We ran CHGNet 0.3.0 (machine-learned potential) on NbAs (I41md) (-2% biaxial strain in the (110) plane) and found that its strain energy E$_{s}$ is 7.033 meV atom⁻¹ and its mean in-plane stress σ$_{∥}$ (positive = tensile) is -3.353 GPa. When nine-layer rhombohedral barium ruthenium trioxide (-1.2% uniaxial deformation along [11$\bar{2}$0]) is calculated with PET-OMat-S (machine-learned potential), the strain energy E$_{s}$ is 0.779 meV atom⁻¹ and the uniaxial stress σ (positive in tension) is -1.517 GPa. When D022 VPd3 (I4/mmm) (-2% biaxial strain in the (001) plane) is calculated with MEAM (force field), the strain energy E$_{s}$ is 4.547 meV atom⁻¹ and the mean in-plane stress σ$_{∥}$ (positive = tensile) is -2.577 GPa. When InAl3P2As2 (R3m) (-1% biaxial strain in the (0001) plane) is calculated with SevenNet-0 (machine-learned potential), the strain energy E$_{s}$ is 2.013 meV atom⁻¹ and the mean in-plane stress σ$_{∥}$ (positive = tensile) is -1.391 GPa. We ran PET-OMat-S (machine-learned potential) on wurtzite CdSe (P63mc) (-0.5% biaxial strain in the (10-10) plane) and found that its strain energy E$_{s}$ is 0.307 meV atom⁻¹ and its mean in-plane stress σ$_{∥}$ (positive = tensile) is -0.335 GPa. When Hg2SeTe (R3m) (+4.5% biaxial strain in the (11-20) plane, other dimensions held) is calculated with DFT-PBEsol, the strain energy E$_{s}$ is 36.90 meV atom⁻¹ and the mean in-plane stress σ$_{∥}$ (positive = tensile) is 3.749 GPa. When Y2Sc3In2N7 (R3m) (-4.5% biaxial strain in the (0001) plane) is calculated with DFT-r2SCAN, the strain energy E$_{s}$ is 76.27 meV atom⁻¹ and the mean in-plane stress σ$_{∥}$ (positive = tensile) is -23.00 GPa. We ran PET-OMat-S+D3(BJ) (machine-learned potential) on Br6K2Th (P-31m, trigonal) (uniaxial strain ∥ [11-20]: -1%) and found that its strain energy E$_{s}$ is 0.171 meV atom⁻¹ and its uniaxial stress σ (positive in tension) is -0.134 GPa.